Simulation summary

GGA-PBE predicts that Ti6OsIr intermetallic in Pm-3, cubic has a density of 8.80 g/cc, a crystal binding energy relative to isolated atoms of 6.37 eV atom⁻¹ and a total density of states (TDOS) at EF of 1.26 per eV per atom.
r²SCAN gives cesium silver gadolinium chloride (Cs2AgGdCl6) in Fm-3m, cubic a density of 3.95 g/cc, an energy relative to competing phases of -16 meV atom⁻¹ and a crystal binding energy relative to isolated atoms of 3.76 eV atom⁻¹.
r²SCAN+U gives rubidium potassium iron fluoride (Rb2KFeF5) in P-421m, tetragonal a density of 3.65 g/cc and an energy relative to competing phases of 21 meV atom⁻¹.
r²SCAN+U gives MnB2O4 in Ama2, orthorhombic a density of 3.97 g/cc and an energy relative to competing phases of 32 meV atom⁻¹.
r²SCAN gives Hf4RuPt6Ga6 intermetallic in Im-3m, cubic a density of 14.48 g/cc, an energy relative to competing phases of 49 meV atom⁻¹ and a crystal binding energy relative to isolated atoms of 5.78 eV atom⁻¹.
r²SCAN+D4 gives Cl2·H2O in P21, monoclinic a density of 1.72 g/cc and an energy relative to competing phases of 30 meV atom⁻¹.
r²SCAN predicts that H2SiO in P21/m, monoclinic has a density of 1.38 g/cc, an energy relative to competing phases of 74 meV atom⁻¹ and a crystal binding energy relative to isolated atoms of 4.11 eV atom⁻¹.
r²SCAN+U+rVV10 predicts that thallium cobalt palladium chloride (Tl2CoPdCl6) in P4/mmm, tetragonal has a density of 5.59 g/cc and an energy relative to competing phases of 20 meV atom⁻¹.
r²SCAN+U+rVV10 gives Mg5Ni2O6(OH)2 in I4/mmm, tetragonal a density of 4.14 g/cc and an energy relative to competing phases of 92 meV atom⁻¹.
GGA-PBE gives gold rhenium oxide (AuReO4) in Cmcm, orthorhombic a density of 5.35 g/cc, an energy relative to competing phases of 28 meV atom⁻¹ and a crystal binding energy relative to isolated atoms of 5.06 eV atom⁻¹.
r²SCAN predicts that Fe2AsSe3 in Pm, monoclinic has a density of 7.12 g/cc, a crystal binding energy relative to isolated atoms of 3.55 eV atom⁻¹ and a total density of states (TDOS) at EF of 0.06 per eV per atom.
r²SCAN gives cubic Laves phase LuAl2 a density of 6.65 g/cc, an energy relative to competing phases of -87 meV atom⁻¹, a crystal binding energy relative to isolated atoms of 4.38 eV atom⁻¹ and a total density of states (TDOS) at EF of 0.56 per eV per atom. When it is measured, the density is 6.552 g/cm³ (X-ray density).
r²SCAN gives LiHfSe2 in P63/mmc a density of 7.22 g/cc, an energy relative to competing phases of -18 meV atom⁻¹, a crystal binding energy relative to isolated atoms of 4.72 eV atom⁻¹ and a total density of states (TDOS) at EF of 0.22 per eV per atom.
r²SCAN gives CeMoN3 in R-3c a density of 7.61 g/cc, an energy relative to competing phases of 32 meV atom⁻¹, a crystal binding energy relative to isolated atoms of 5.86 eV atom⁻¹ and a total density of states (TDOS) at EF of 0.72 per eV per atom.
r²SCAN predicts that LiB2F7 in C2/m, monoclinic has a density of 2.23 g/cc, an energy relative to competing phases of 6 meV atom⁻¹ and a crystal binding energy relative to isolated atoms of 5.11 eV atom⁻¹.
r²SCAN gives cesium tin fluoride (Cs2SnF6) in P-3m1, trigonal a density of 4.78 g/cc and a crystal binding energy relative to isolated atoms of 4.12 eV atom⁻¹.